Calculated properties

Task: estimate the PET-MAD-S 1.6 (machine-learned potential) result for a neutral H interstitial in O3-NaTiS2 (R-3m) (28-atom cell, from the pure elements).
Answer: formation enthalpy 1.23 eV

Q: What does N12 give for the (110) orthorhombic In2PSb surface (Amm2, orthorhombic) (6.4 Å film)?
A: The density of states within about 0.2 eV of the Fermi energy is 0.407 states/eV per atom.

Task: estimate the r2SCAN meta-GGA result for a Sc-for-Ni substitution (Sc_{Ni}) in Cu3Au-type Ni3In (1 in 24).
Answer: lattice constant a 3.728 Å, mean distance between the dopant and its 12 nearest neighbours 2.702 Å and relative variation of the volume per atom 2.359 %

Task: estimate the WC result for the neutral Ba self-interstitial (Ba_{i}) in tetragonal Ba3VO5 (I4/mcm, tetragonal) (36-atom cell) (remark: doubtful).
Answer: calculated maximum gap around the Fermi energy 1.994 eV

Q: What does DFT-LDA give for the (010) orthorhombic TiPt2 surface (Immm, orthorhombic) (11.3 Å film)?
A: The electron work function is 4.42 eV.

Q: What does MS1 give for monoclinic Sr4As3PF4 (Cm, monoclinic) (remark: doubtful: it includes the strain energy of another functional's geometry)?
A: The enthalpy of mixing ΔH_mix from the Cmcm end members SrAsF and SrPF is 3.621 meV per atom.

Q: What does r2SCAN meta-GGA give for the (110) surface of In3Te (P4/mmm) (11.1 Å film)?
A: The mean nearest-neighbor separation is 3.265 Å, the film thickness t from the outermost nuclear positions is 8.829 Å and the shortest interatomic contact is 3.221 Å.

Task: estimate the GGA-PBEsol result for the (11-20) surface of Hf2ZnN (R-3m) (8.0 Å film).
Answer: surface formation energy 2.21 J/m2

Q: What does HSE06 hybrid DFT give for the (110) cubic TiAu2Al surface (Fm-3m, cubic) (11.3 Å film) (remark: doubtful: it includes the strain energy of another functional's geometry)?
A: The surface formation energy is 1.44 J/m2.

Q: What does GGA-PBEsol give for a (100) film of Fe4Pt2Pd2Ni (about 11 Å thick (on the ordered crystal's own axes), with Ag for the outermost Pd)?
A: The largest local magnetic moment (spin contribution) is 2.965 Bohr magnetons.

Task: estimate the HSE06 hybrid DFT result for orthorhombic Zr2Fe8Si3Ge (Amm2, orthorhombic).
Answer: net spin moment 1.58 Bohr magnetons per atom

Q: What does HSE06 hybrid DFT give for the (010) orthorhombic Sr2IrAuIn4 surface (Amm2, orthorhombic) (6.7 Å film) (remark: doubtful)?
A: The density of states within about 0.2 eV of the Fermi energy is 0.535 states/eV per atom.